Computed values

## CsSrAuHg$_3$ in P3m1
DFT-PBEsol results
electrical resistivity of a square nanowire 8 nm wide at room temperature: 57.5 μΩ-cm

## Y$_2$Pt$_3$Ga in R$\bar{3}$m
DFT-PBEsol results
electrical resistivity of a square nanowire 8 nm wide at room temperature: 17.0 μΩ-cm

## LiMgPdPt in F-43m
DFT-PBEsol results
electrical resistivity of a square nanowire 8 nm wide at room temperature: 17.1 μΩ-cm

## SrGa$_4$ in I4/mmm
DFT-PBEsol results
electrical resistivity of a square nanowire 8 nm wide at room temperature: 36.7 μΩ-cm

## dihafnium sulfide (Hf$_2$S) in P$\bar{3}$m1
DFT-PBEsol results
electrical resistivity of a square nanowire 8 nm wide at room temperature: 34.2 μΩ-cm

## Ba2P in R-3m
DFT-PBEsol results
electrical resistivity of a square nanowire 8 nm wide at room temperature: 58.2 μΩ-cm

## CaCu$_2$Si$_2$ in I4/mmm
DFT-PBEsol results
electrical resistivity of a square nanowire 8 nm wide at room temperature: 16.7 μΩ-cm

## ZrRu2Si2 in I4/mmm
DFT-PBEsol results
electrical resistivity of a square nanowire 8 nm wide at room temperature: 25.0 μΩ-cm

## Pd$_2$CuIn in I4/mmm
DFT-PBEsol results
electrical resistivity of a square nanowire 8 nm wide at room temperature: 12.5 μΩ-cm

## Nb$_3$Re in Fm$\bar{3}$m
DFT-PBEsol results
electrical resistivity of a square nanowire 8 nm wide at room temperature: 14.3 μΩ-cm

## NaCu$_2$Si in R$\bar{3}$m
DFT-PBEsol results
electrical resistivity of a square nanowire 8 nm wide at room temperature: 14.8 μΩ-cm

## rock salt scandium phosphide
DFT-PBEsol results
electrical resistivity of a square nanowire 8 nm wide at room temperature: 42.8 μΩ-cm

## LaTh$_2$ in I4/mmm
DFT-PBEsol results
electrical resistivity of a square nanowire 8 nm wide at room temperature: 37.8 μΩ-cm

## Y$_2$TiSb$_3$ in R$\bar{3}$m
DFT-PBEsol results
electrical resistivity of a square nanowire 8 nm wide at room temperature: 64.5 μΩ-cm

## Pt$_2$CuIn in P4/mmm
DFT-PBEsol results
electrical resistivity of a square nanowire 8 nm wide at room temperature: 18.4 μΩ-cm

## ZnTi3N2 in P-3m1
DFT-PBEsol results
electrical resistivity of a square nanowire 8 nm wide at room temperature: 57.5 μΩ-cm
phonon-limited resistivity–density product at room temperature: 206.0 μΩ cm g/cm³

## MgRhCd in I4mm
DFT-PBEsol results
electrical resistivity of a square nanowire 8 nm wide at room temperature: 21.4 μΩ-cm

## LuAuGe in P6$_3$mc
DFT-PBEsol results
electrical resistivity of a square nanowire 8 nm wide at room temperature: 139.2 μΩ-cm

## Zr2TlC in P63/mmc
DFT-PBEsol results
electrical resistivity of a square nanowire 8 nm wide at room temperature: 21.4 μΩ-cm

## NaSn$_2$As$_2$ in R$\bar{3}$m
DFT-PBEsol results
electrical resistivity of a square nanowire 8 nm wide at room temperature: 104.9 μΩ-cm

## Nb$_2$N$_3$ in P$\bar{4}$m2
DFT-PBEsol results
electrical resistivity of a square nanowire 8 nm wide at room temperature: 45.5 μΩ-cm

## Sc3Be2Si2As in R-3m
DFT-PBEsol results
electrical resistivity of a square nanowire 8 nm wide at room temperature: 28.8 μΩ-cm

## LaRuSiH in P4/nmm
DFT-PBEsol results
electrical resistivity of a square nanowire 8 nm wide at room temperature: 81.7 μΩ-cm

## RhIrAl$_2$ in Fm$\bar{3}$m
DFT-PBEsol results
electrical resistivity of a square nanowire 8 nm wide at room temperature: 37.0 μΩ-cm

## LiPt$_2$In in P4/mmm
DFT-PBEsol results
electrical resistivity of a square nanowire 8 nm wide at room temperature: 12.9 μΩ-cm

## Sc2PCl2 in P-3m1
DFT-PBEsol results
electrical resistivity of a square nanowire 8 nm wide at room temperature: 29.2 μΩ-cm

## Ta$_3$Se$_2$ in I4/mmm
DFT-PBEsol results
electrical resistivity of a square nanowire 8 nm wide at room temperature: 29.4 μΩ-cm

## AlTi$_2$N$_3$ in I4/mmm
DFT-PBEsol results
electrical resistivity of a square nanowire 8 nm wide at room temperature: 19.9 μΩ-cm

## HfTi$_2$Os$_3$ in P4/mmm
DFT-PBEsol results
electrical resistivity of a square nanowire 8 nm wide at room temperature: 22.5 μΩ-cm

## CaPtGe in P213
DFT-PBEsol results
electrical resistivity of a square nanowire 8 nm wide at room temperature: 72.9 μΩ-cm

## La2IrI in P-3m1
DFT-PBEsol results
electrical resistivity of a square nanowire 8 nm wide at room temperature: 74.3 μΩ-cm

## Zr3CdC in Pm-3m
DFT-PBEsol results
electrical resistivity of a square nanowire 8 nm wide at room temperature: 46.7 μΩ-cm